compound, symmetry, case, functional, remark, result
Rh4Zr3Te4, P-43m, (110) surface, r2SCAN meta-GGA, "on (110), next to Rh", r2SCAN E_act for H₂_ads dissociation 0.05 eV; r²SCAN transition state energy for dissociative chemisorption of H₂ -0.61 eV; r²SCAN co-adsorption energy of adjacent H₂ fragments -0.70 eV
DyRe4Al8, I4/mmm, face: (0 0 1), "a learned potential, on slabs that it relaxed and DFT didn't", -, "area-weighted surface energy of the Wulff shape (MLIP-relaxed slabs, no DFT relaxation) 1.87 J m-2; surface area share of the dominant form in the equilibrium morphology (slabs relaxed by ML potential, not DFT) 34 %; flatness of the Wulff construction from slabs optimized with a machine-learned interatomic potential and not with DFT 1.16; elongation of the Wulff polyhedron based on surface slabs relaxed by a machine-learned force field instead of DFT 1; Wulff shape sphericity (MLIP-relaxed slabs, no DFT relaxation) 0.97; Wulff area fraction of {001} from slabs relaxed with a machine-learned potential and not with DFT 1 %"